Calculated properties

Crystal & Space group & Case & Theory & Result \\
\hline
Zn4SSePo2 & I-42m, tetragonal & uniaxially strained by +3% along [110] & HSE06 & theoretical band gap 0.9 eV \\
pyrite-type platinum pernitride & - & +0.8% (001) biaxial strain & r2SCAN & energy relative to the unstrained cell 3.032 meV/atom; mean in-plane stress, positive in tension 6.371 GPa \\